| formula | symmetry | system | functional | remark | result |
|---|---|---|---|---|---|
| Mn$_{4}$Y$_{3}$CaSrNaK$_{2}$O$_{16}$ | P$\bar{1}$ | - | DFT-r2SCAN | - | calculated bandgap energy 0.54 eV |
| rock-salt ZrC(100) slab | - | sites: 1 | RPA, on RPBE's structures | - | RPA adsorption energy of H -0.47 eV |
| Ti$_{2}$Bi$_{2}$NaKO$_{8}$ | P2$_{1}$ | - | r²SCAN+rVV10 | - | smallest energy separation to the next band among states near the valence band maximum 0.00 eV; hole effective mass in the lightest direction 1.98 m0; splitting between the spin-up and spin-down valence band maxima 0.00 eV; splitting between the top two valence bands at the VBM 0.00 eV |
| Pb$_{6}$S$_{5}$ | C2/m | - | HSE06 with spin-orbit coupling | - | decrease in the HSE06 bandgap on including SOC 0.00 eV |
| KNbTe2 | Cm | - | r²SCAN+rVV10 | - | formation energy per atom -0.77 eV per atom |
| TiGa$_{4}$InSc$_{3}$ZnO$_{15}$ | C2 | - | DFT-r2SCAN | - | ion-clamped dielectric constant 4.03; min ω$_{opt}$(Γ) 33 cm^-1; max. Gamma-point phonon frequency (incl. LO/TO splitting) 855 cm^-1 |
| AlRuSc$_{2}$(110) slab | Fm$\bar{3}$m | - | DFT-r2SCAN | - | surface energy γ 1.58 J/m^2 |
| Bi$_{2}$P$_{3}$N$_{7}$ | P$\bar{4}$2$_{1}$m | - | DFT-r2SCAN | - | shear modulus 98 GPa; E-modulus 239 GPa |
| Hg$_{2}$Pd$_{5}$Y | I4/mmm | face: (0 0 1) | DFT-r2SCAN | - | {001} Wulff area fraction 12 % |
| Ti$_{6}$O | P$\bar{3}$1c | - | RPBE | - | ΔE_H (RPBE) -1.01 eV |
| W$_{3}$Fe$_{2}$O$_{12}$ | R$\bar{3}$ | - | r²SCAN+U | - | calculated minimum vertical gap between the valence and conduction bands 3.07 eV; bandgap calculated with spin–orbit coupling (SOC) 3.06 eV |
| V$_{4}$Ti$_{3}$RhS$_{14}$ | P1 | - | DFT-r2SCAN | the magnetic order is undecided | largest site-resolved magnetic moment 1.79 μ_B; saturation magnetization 0.20 T; lowest energy among non-FM spin configurations, referenced to FM 3 meV per magnetic atom |
| Na2Ca(O2)2 | C2/c | - | DFT-r2SCAN | - | calculated minimum vertical gap between the valence and conduction bands 3.11 eV |
| Zr$_{4}$SiN$_{3}$ | P6$_{3}$/mmc | - | DFT-r2SCAN | - | D$_{calc}$ 6.56 g/cm3; crystal binding energy relative to isolated atoms 6.81 eV per atom; N(E$_{F}$) 0.364 per eV per atom |
| Ag$_{5}$YTe$_{4}$ | P2/c | - | r²SCAN+rVV10 | - | D$_{calc}$ 7.32 g/cm3; formation energy ΔE$_{cp}$ relative to the most competing phases 41 meV atom⁻¹; crystal binding energy relative to isolated atoms 3.44 eV per atom |
| AlGaAs$_{2}$O$_{8}$ | P$\bar{3}$1m | - | r²SCAN+rVV10 | - | formation energy per atom -1.92 eV per atom |
| TcCuO$_{4}$ | P$\bar{1}$ | - | DFT-HSE06 | - | calculated minimum vertical gap between the valence and conduction bands 0.54 eV |
| Bi$_{7}$Se$_{11}$ | R$\bar{3}$m | - | optB88-vdW | - | formation energy per atom -0.34 eV per atom |
| InScAg$_{15}$P$_{15}$N$_{32}$ | I$\bar{4}$ | - | r²SCANh | - | formation energy per atom -0.22 eV per atom |
| Ga$_{2}$Cu$_{6}$Sc$_{2}$Ba$_{3}$O$_{5}$ | Pmm2 | - | DFT-r2SCAN | - | γ (most stable face and termination) 0.40 J/m^2; electron work function for the energetically most favorable surface orientation and termination 2.87 eV |
| AlSiCN | Pmn21 | - | the study of doping limits (r²SCAN, against HSE06's band edges) | - | p-type Fermi-level pinning energy above the valence-band maximum 0.62 eV; E$_{CBM}$ − E$_{pin}$ for n-type doping 0.43 eV; larger of the doping-limit offsets E$_{C}$ − E$_{lim}$(n) and E$_{lim}$(p) − E$_{V}$ 0.62 eV |
| CaY2Se4 | I-42d | - | the study of doping limits (r²SCAN+rVV10, against HSE06's band edges) | - | p-type Fermi-level pinning energy above the valence-band maximum 1.07 eV; E$_{CBM}$ − E$_{pin}$ for n-type doping 0.29 eV |
| Al$_{5}$BeZn$_{5}$Mg$_{4}$Li$_{4}$NaTe$_{20}$ | I$\bar{4}$ | - | the study of doping limits (r²SCAN, against HSE06's band edges) | - | p-type Fermi-level pinning energy above the valence-band maximum 1.14 eV; E$_{CBM}$ − E$_{pin}$ for n-type doping 1.04 eV; doping limit (lesser of n-type and p-type) 1.04 eV |
| UTl$_{2}$O$_{4}$ | Cmce | - | r²SCAN+rVV10 | - | D$_{calc}$ 9.06 g/cm3; formation energy ΔE$_{cp}$ relative to the most competing phases -5 meV atom⁻¹; crystal binding energy relative to isolated atoms 5.44 eV per atom |
| CuSiAsS(01$\bar{1}$5) slab | R3m | - | DFT-r2SCAN | may be polar | surface energy γ 0.79 J/m^2 |
| Zn$_{5}$O$_{4}$F$_{2}$ | Pmn2$_{1}$ | - | DFT-r2SCAN | - | net magnetization 0.00 Bohr magnetons per atom |
| In$_{14}$Mg$_{9}$GeS$_{32}$ | R3m | neutral In monovacancy, under indium-rich conditions | DFT-r2SCAN | - | defect formation enthalpy ΔH$_{f}$ 4.61 eV |
| AlIn$_{7}$As$_{8}$(110) slab | F$\bar{4}$3m | - | r²SCAN+rVV10 | - | surface energy γ 0.72 J/m^2 |
| RuHfSb(100) slab | F$\bar{4}$3m | - | DFT-r2SCAN | - | work function 3.70 eV |
| KSn30TcSe32 | P1 | - | r²SCAN+rVV10 | - | volume per atom 27.1 Å³ per atom |
| Sr3Zn2As2S2 | R-3m | - | r²SCAN+rVV10 | - | D$_{calc}$ 4.61 g/cm3; formation energy ΔE$_{cp}$ relative to the most competing phases 2 meV atom⁻¹; crystal binding energy relative to isolated atoms 3.94 eV per atom |
| HfZrCo2Al8Sb4 | I4/mmm | no spin | DFT-r2SCAN | - | D$_{calc}$ 5.66 g/cm3; crystal binding energy relative to isolated atoms 3.81 eV per atom; N(E$_{F}$) 0.691 per eV per atom |